DFT results

## isolated Ta⁰–Pb⁰ atom pair, ΔE = E_pair − ΣE_atom, lowest electronic state identified
scalar-relativistic LDA results
remark: not checked against measurements; lacks spin-orbit coupling, which matters here
interatomic potential at 1.2 Å: 140.5 eV
interatomic potential at 1.3 Å: 91.91 eV
interatomic potential at 1.4 Å: 60.15 eV
interatomic potential at 1.5 Å: 39.14 eV
interatomic potential at 1.6 Å: 25.12 eV
interatomic potential at 1.8 Å: 8.983 eV